DFT results

Within revPBE, a 2D form of PbMnCl2I2 (in-plane strain: +2.4%, biaxial) is found to have a VBM depth below vacuum of 5.81 eV. Within DFT-HSE06, a sheet of Sb2Te3 is found to have a VBM depth below vacuum of 5.04 eV. A 2D form of ordered Hf0.5Zr0.5SSe was studied in DFT-r2SCAN, where its VBM depth below vacuum equals 6.14 eV. A 2D form of CaH4ZnO4 was studied in rev-vdW-DF2, where its VBM depth below vacuum equals 4.39 eV. A 2D form of Bi2Te3 (in-plane strain: -1%, biaxial) was studied in SCAN, where its VBM depth below vacuum equals 5.47 eV. Within DFT-PBEsol, a 2D form of ordered WTe1.5S0.5 (remark: doubtful) is found to have a VBM depth below vacuum of 5.14 eV. Within DFT-PBEsol, a sheet of ZrSSe (+1.5% biaxial strain in its plane) (remark: doubtful) is found to have a VBM depth below vacuum of 5.86 eV. A sheet of SnSe2 (on the lattice of ZrSe2) was studied in optB88-vdW, where its VBM depth below vacuum equals 6.05 eV. A 2D form of H3OF was studied in DFT-HSE06, where its VBM depth below vacuum equals 10.40 eV. A 2D form of Ge2CO2 (in-plane strain: -3%, biaxial) was studied in DFT-PBEsol, where its VBM depth below vacuum equals 7.53 eV. A 2D form of SbGaSe2Te was studied in DFT-PBEsol (remark: doubtful), where its VBM depth below vacuum equals 4.41 eV. Within DFT-PBE, a 2D form of BN is found to have a VBM depth below vacuum of 5.82 eV. A 2D form of BiSbSeTe2 was studied in DFT-PBEsol, where its VBM depth below vacuum equals 5.14 eV. Within r2SCAN+rVV10, a 2D form of In3SbSe6 (remark: doubtful) is found to have a VBM depth below vacuum of 5.93 eV. A 2D form of TiSnS4 (in-plane strain: +3%, biaxial) was studied in DFT-PBE, where its VBM depth below vacuum equals 6.62 eV. A 2D form of ordered VS1.5Se0.5 (in-plane strain: +2%, biaxial) was studied in HSEsol (remark: doubtful: this k-mesh is coarse for a metal), where its VBM depth below vacuum equals 6.50 eV.